Computed values

| Crystal | System | Functional | Remark | Atoms-in-molecules (AIM) charge on C in the ground state [e] | Bader charge of C with the core hole (hole charge included) [e] | Core-hole-induced increase in the adsorbate's Bader electron count (overestimates CT) | Initial-state ΔBE(C 1s) range across like atoms (max − min) [eV] |
|---|---|---|---|---|---|---|---|
| α-cristobalite SiO$_2$ (101) with silanol number α$_{OH}$ = 4.9 nm⁻² (single silanols) | C atom (in C12H14O3Y; bonded to 3 H and C; one of 2 alike) of the adsorbed product of the step O-Y(MeCp)2* + O3 → O-Y(MeCp)(MeCpO3)* (earlier: Y(MeCp)3 binds at O-H and loses MeCp as MeCpH), at a coverage of 0.61/nm² | r2SCAN on r2SCAN+rVV10 geometries | the product may have lower forms | 0.03 | -1.12 | 0.05 | 0.34 |